Computed values

MgScZr$_2$C in No. 123, In on the Mg site, 1 in 8; r²SCAN; substitution energy -1.67 eV
(001) Pt$_5$Ag$_6$ surface in No. 12, 13.3 Å film; r²SCAN; density of states within about 0.2 eV of the Fermi level 0.491 states/eV per atom
Mg$_4$AuSn in No. 166, Ga on the Mg site (10-fold site), 1 in 16; HSE (remark: doubtful); substitution energy 0.13 eV
La$_2$Au$_3$AgSi$_4$ in No. 115, Pd on the Au site (5-fold site), 1 in 12; GGA-PBEsol; substitution energy -0.84 eV
(110) LiTaRuSi surface in No. 216, 10.6 Å film; r²SCAN; mean distance to the nearest neighbour 2.523 Å; distance between the film's outermost nuclei 10.76 Å; shortest distance between two atoms 2.445 Å
LaFeO$_3$ in No. 74; PBEsol+DMFT; largest lasting moment of a d shell in the paramagnet 4.639 μB; largest instantaneous moment of a d shell 4.671 μB
Sr$_6$HfO$_8$ in No. 225; GGA-PBEsol; mean electronic relative permittivity 3.663; long-wavelength refractive index (mean over directions) 1.914; birefringence (extraordinary less ordinary index) 0.000
CuAu-ordered CuInS$_2$ in No. 115; r²SCAN; onset of strong absorption (10 per μm) 1.912 eV; reflectance at 589 nm 25.80 %; refractive index at 589 nm 2.910; extinction coefficient at 589 nm 0.632; refractive index at 193 nm 2.048; extinction coefficient at 193 nm 2.043 [lab value: CuInS2 (chalcopyrite, I-42d): refractive index 2.6]
Ni$_2$Au$_2$In in No. 15, Sn on the In site, 1 in 6; GGA-PBEsol; density of states within about 0.4 eV of the Fermi level 0.668 states/eV per atom
Mg$_3$Pd$_{12}$Al in No. 123, neutral missing Pd atom (site 5 of 5), 32-atom cell; r2SCAN+rVV10; density of states within about 0.4 eV of the Fermi level 0.728 states/eV per atom
BaTiO$_3$ in No. 20, Mo on the Ti site (site 1 of 2), 1 in 6; r2SCAN+rVV10; calculated widest gap near the Fermi level 1.317 eV; calculated gap between filled and empty levels 0.000 eV [lab value: BaTiO3 (P4mm): band gap 3.3 eV (n-type)]
IrNi3 in P4/mmm, (110) surface, 9.2 Å film; HSE (remark: doubtful: the cells may be in different spin or electronic states, so their differences needn't come from the stated change); work function 4.59 eV
ordered Mg$_{0.5}$Cd$_{0.5}$S$_{0.75}$Te$_{0.25}$ in No. 156, Sb on the Te site, 1 in 4; SevenNet-l3i5 (machine-learned potential); substitution energy 1.23 eV
InGaTe3 in P21/c, Sn substituting for Ga, 1 in 8; GGA-PBEsol (remark: doubtful: this method may have relaxed the cell to another structure than the given one); calculated widest gap near the Fermi level 0.421 eV
ordered In$_{0.5}$Ga$_{0.5}$N, film with its surfaces parallel to the (100) planes, about 8 Å thick ({11-20} on the underlying hexagonal axes); GGA-PBEsol; ionization potential 5.45 eV
(010) AuSn$_3$Sb surface in No. 14, 8.9 Å film; r²SCAN; work function 4.25 eV
MgCu2Zn4 in I4/mmm, neutral Cu vacancy, 28-atom cell, from the pure elements; PET-OMat-S (machine-learned potential); defect formation energy 0.97 eV
(11$\bar{2}$0) CoPt$_2$Ni$_2$ surface in No. 160, 7.9 Å film; EAM (force field); surface energy 2.26 J/m²
Fe$_2$Co$_2$Pd$_3$Ni in No. 10; r²SCAN; density of states within about 0.4 eV of the Fermi level 0.669 states/eV per atom; spin polarisation near the Fermi level -62.16 %; largest spin moment on one atom 3.250 μB
Rh3PtAl4 in P4/mmm, neutral Rh-on-Al antisite (next to 8 Rh), 32-atom cell, from the pure elements; r2SCAN+SOC; defect formation energy 3.04 eV
1T-HfS$_2$, Mg on the Hf site, 1 in 9; GGA-PBEsol; calculated widest gap near the Fermi level 1.080 eV; calculated gap between filled and empty levels 0.000 eV [lab value: undoped HfS2 (P-3m1): band gap 1.9 eV]
HfCoSi in No. 62, Au on the Co site, 1 in 8; r²SCAN; lattice constant a 6.402 Å; lattice constant b 3.808 Å; lattice constant c 7.155 Å; mean distance from the doped site to its 4 nearest neighbours 2.506 Å; change in volume per atom 2.259 %
LaHfSbO$_6$ in No. 149; GGA-PBEsol; shear modulus (Hill average) 55.35 GPa; Young's modulus (Hill average) 146.4 GPa; elastic constant C11 256.3 GPa; elastic constant C12 129.4 GPa; elastic constant C13 95.99 GPa
scheelite-type LuVO$_4$ in No. 88, K on the Lu site, 1 in 8; HSE (remark: doubtful: the cell isn't fully relaxed); substitution energy 11.10 eV
SrMo$_2$Si$_2$C in No. 123, N on the C site, 1 in 4; GGA-PBEsol; substitution energy -1.31 eV
ordered Rb$_{0.5}$Na$_{0.5}$MgP in No. 99, neutral missing Rb atom, 24-atom cell; DFT-LDA (remark: doubtful: the moment doesn't fit the electron count, so bands are partly filled on this k-mesh); calculated widest gap near the Fermi level 1.074 eV; calculated gap between filled and empty levels 0.000 eV
HfMnAu$_4$ in No. 123; HSE; net moment 0.71 μB per atom
BaPt2Zn2 in I4/mmm, K substituting for Ba, 1 in 5; r²SCAN; lattice constant a 4.360 Å; lattice constant c 10.88 Å; mean distance from the doped site to its 16 nearest neighbours 3.417 Å; change in volume per atom -0.977 %
FeOBr in P2/c; PBEsol+DMFT; largest lasting moment of a d shell in the paramagnet 4.732 μB; largest instantaneous moment of a d shell 4.757 μB
CaScTaIr$_2$, film with its surfaces parallel to the (100) planes, about 9 Å thick, with Rh for the outermost Ir; DFT-LDA (remark: doubtful); work function 3.09 eV
(11$\bar{2}$0) ordered Ga$_{0.8}$Al$_{0.2}$As$_{0.8}$Sb$_{0.2}$ surface in No. 160, 6.1 Å film; r²SCAN; surface energy 0.71 J/m²
RbMnCl$_3$ in No. 127; r²SCAN (remark: not the ground state; doubtful); hole mass (harmonic mean over directions) 0.594 m_e